Simulation summary

DFT (r2SCAN) gives Ga3NiRu2 (P4/mmm) a Ni 3d contribution to N(EF) in states per eV per Ni atom of 0.38, a Ru 4d contribution to N(EF) in states per eV per Ru atom of 0.96, a Ga 4s contribution to N(EF) in states per eV per Ga atom of 0.012 and a Ga 4p contribution to N(EF) in states per eV per Ga atom of 0.12.
r2SCAN+U gives V3F10 (Pmma) a V 3d contribution to N(EF) in states per eV per V atom of 0.86 and a F 2p contribution to N(EF) in states per eV per F atom of 0.072.